orthorhombic zinc silicon nitride; r2SCAN; mean coefficient of linear thermal expansion at 100 K: 1.2 ×10⁻⁶ K⁻¹; mean coefficient of linear thermal expansion at 200 K: 3.0 ×10⁻⁶ K⁻¹; mean coefficient of linear thermal expansion at 300 K: 4.2 ×10⁻⁶ K⁻¹; mean coefficient of linear thermal expansion at 400 K: 5.1 ×10⁻⁶ K⁻¹; mean coefficient of linear thermal expansion at 500 K: 5.6 ×10⁻⁶ K⁻¹; mean coefficient of linear thermal expansion at 700 K: 6.2 ×10⁻⁶ K⁻¹
Cr1 S4 Se2 W2 in R3m; r2SCAN+rVV10; Cr phonon band center: 263 cm⁻¹; W phonon band center: 173 cm⁻¹; Se phonon band center: 167 cm⁻¹; S phonon band center: 334 cm⁻¹
In1 S2 Sc4 in Cmcm; r2SCAN; intraband plasma frequency Ω_p: 2.7 eV; rms Fermi velocity √⟨v_F²⟩: 0.30 ×10⁶ m/s; total density of states at E_F (spin up + spin down): 0.65 per eV per atom; electron–phonon coupling constant λ: 0.37; transport electron-phonon coupling constant: 0.41; λ_tr-weighted median phonon energy: 18 meV
La2 Mo1 O6 in I4_1/acd, absolute temperature 600 K; r2SCAN; phonon frequency at which cumulative κ_lat reaches 50% of the total: 73 cm⁻¹; phonon frequency at which cumulative κ_lat reaches 90% of the total: 465 cm⁻¹